r²SCAN gives MnPd7As2 [I4/mmm, tetragonal] an energy of the cheapest swap of two unlike atoms of 1.40 eV.
r2SCAN+rVV10 predicts that InSb2Se [P-1, triclinic] has an energy of the cheapest swap of two unlike atoms of 1.33 eV.
r²SCAN predicts that Mg3PtAl3Ge2 [P-62m, hexagonal] has an energy of the cheapest swap of two unlike atoms of 1.01 eV.
r²SCAN predicts that RbZnP [P63/mmc] has an energy of the cheapest swap of two unlike atoms of 3.86 eV.
r²SCAN gives Rh2AuSn4 [R-3m] an energy of the cheapest swap of two unlike atoms of 0.39 eV.
r2SCAN+rVV10 predicts that In2SbSe [P4/mmm, tetragonal] has an energy of the cheapest swap of two unlike atoms of 1.02 eV.
r²SCAN predicts that Ta3W [Immm, orthorhombic] has an energy of the cheapest swap of two unlike atoms of 0.11 eV.
LDA gives half-Heusler YAuPb (elements: metals) an energy of the cheapest swap of two unlike atoms of 2.55 eV.
r²SCAN gives ScCuSi [Pnma, orthorhombic] an energy of the cheapest swap of two unlike atoms of 1.59 eV.
r²SCAN gives L12 Ni3Si an energy of the cheapest swap of two unlike atoms of 1.54 eV.
r²SCAN gives LuBiO2 [R-3m, rhombohedral] an energy of the cheapest swap of two unlike atoms of 3.16 eV.
r²SCAN gives MnCo7 [Fm-3m, cubic] an energy of the cheapest swap of two unlike atoms of -0.01 eV.
r²SCAN gives CuHg2AlS4 [I-4, tetragonal] an energy of the cheapest swap of two unlike atoms of 0.31 eV.
r²SCAN predicts that CsBeP [P4/nmm, tetragonal] has an energy of the cheapest swap of two unlike atoms of 2.14 eV.
r²SCAN predicts that Cu2ZnGeTe2S2 [C2] has an energy of the cheapest swap of two unlike atoms of 0.15 eV.
r²SCAN gives YFe2 [P63/mmc, hexagonal] an energy of the cheapest swap of two unlike atoms of 1.86 eV.